DFT results

monoclinic HfO2 (P21/c), La on Hf's site next to Sr on Hf's site; HSE06 hybrid DFT (remark: the host may rearrange around La_Hf–Sr_Hf(0); the host may rearrange around Sr_Hf(0)); E_b for (La_Hf-Sr_Hf)× from La_Hf× + Sr_Hf× (positive if bound) 0.72 eV